DFT (PBEsol) gives Nb2VSi2 (space group P4/mbm) a reflectance (589 nm) of 52.92 %, a n(589 nm) of 3.383, a n(193 nm) of 2.030 and a 193 nm extinction coefficient of 2.168.
DFT (PBEsol) gives Ba4BiTe2I (space group I4/mmm) a θ_D from elastic constants of 159.4 K.